## PbZnS2 [P-6m2, #187]
SevenNet-l3i5 (machine-learned potential) results
remark: doubtful: it includes the strain energy of another functional's geometry
formation energy from the elements: -0.45 eV atom⁻¹

## NaLaPb2O6 [P4/mmm, #123]
GGA-PBEsol results
formation energy from the elements: -1.61 eV atom⁻¹

## Pt7PdGeSi7 [Pm, #6]
SevenNet-0 (machine-learned potential) results
formation energy from the elements: -0.64 eV atom⁻¹

## Nb3Si4C5Ge2 [Cm, #8]
GGA-PBEsol results
formation energy from the elements: 0.02 eV atom⁻¹